First-principles data

| Crystal | Space group | Case | Functional | Remark | Result |
|---|---|---|---|---|---|
| cubic GaAs | F-43m | Ga vacancy at the Ga core of the 60° perfect dislocation, Burgers vector 1/2⟨110⟩, line along ⟨110⟩, glide plane (111), core structure: glide set, with a 5/7 ring and a single period, one defect per 16.0 Å of line | HSE06 on r2SCAN geometries | not checked against measurements; includes the potential of a charged line, which depends on the cell | transition level above the bulk valence band (0/-1, at the core) 0.40 eV |
| hexagonal SiC | P6_3mc | N_C at a 90° C-core Shockley partial on the (0001) basal plane, 4H polytype, Burgers vector 1/3⟨1-100⟩, line along ⟨11-20⟩, glide plane (0001), core structure: glide set, with the single-period reconstruction, one defect per 12.3 Å of line | r²SCAN | not checked against measurements | transition level above the bulk valence band (+1/0, at the core) 0.98 eV; transition level above the bulk valence band (0/-1, at the core) 1.49 eV |
| cubic C | Fd-3m | Lomer edge dislocation with an Li interstitial, Burgers vector 1/2⟨110⟩, line along ⟨110⟩, glide plane (001), core structure: 5/7 ring, one defect per 10.1 Å of line | r²SCAN | not checked against measurements; the crystal between the cell's cores is strongly sheared | transition level above the bulk valence band (+1/0, at the core) 1.91 eV; transition level above the bulk valence band (0/-1, at the core) 2.43 eV |
| hexagonal GaN | P6_3mc | Li substituting for Ga at an a-type threading edge dislocation (TED), Burgers vector 1/3⟨11-20⟩, line along [0001], glide plane (1-100), core structure: 8 ring, one defect per 10.4 Å of line | HSE06 on r2SCAN geometries | not checked against measurements | transition level above the bulk valence band (-1/-2, in the bulk) 1.19 eV |